Calculated properties

compound; system; method; remark; shortest Sb-Sb internuclear distance in the cluster [Å]; distance to the nearest surface O atom [Å]; overall charge state of the cluster from Bader charge analysis [e]; cluster net spin magnetic moment from Hirshfeld analysis [Bohr magnetons]; adhesion energy relative to the free cluster frozen in its supported geometry (positive = bound) [eV]
Sb5 cluster adsorbed on clean MgO(100); lowest-energy 2D structure, lying flat; r2SCAN+rVV10; the flat form isn't level; 2.70; 2.25; -0.24; 0.7; 1.58